- tetragonal Sr₂InO₃Cl [P4/nmm, tetragonal], on the lattice of Ba2InO3Cl: DFT-HSE06 calculated band gap 3.4 eV
- trigonal AlPSiSe [P3m1, trigonal]: HSE06+D3(BJ) calculated band gap 1.5 eV
- Sc3Zr [Cmmm]: LDA (VWN) calculated band gap 0.0 eV
- monoclinic MgBe₂Te₃ [Cc, monoclinic]: DFT-HSE06 calculated band gap 2.8 eV
- cubic Ca₂AlTaO₆ [Fm3̄m, cubic]: BLYP calculated band gap 3.7 eV
- monoclinic HfAg [P2₁/m, monoclinic], on the lattice of HfPd: DFT-r2SCAN calculated band gap 0.0 eV
- orthorhombic Ti₃Ru [Cmcm, orthorhombic]: r²SCAN+SOC calculated band gap 0.0 eV
- monoclinic NaHgTe [C2/m, monoclinic]: r²SCAN+rVV10 calculated band gap 1.1 eV
- hcp Co, +1.5% shear strain between [1-100] and [0001]: AM05 calculated band gap 0.0 eV [measured: unstrained Co (P63/mmc): band gap = 0 eV (a metal, no gap)]
- hexagonal ScAgGa [P6̄m2, hexagonal], -0.75% uniaxial strain along [1-100]: DFT (LDA) calculated band gap 0.0 eV
- stannite-type Cu₂HgGeTe₄: DFT-HSE06 calculated band gap 0.4 eV
- cubic MgIrPtZn [F4̄3m, cubic]: N12-SX calculated band gap 0.0 eV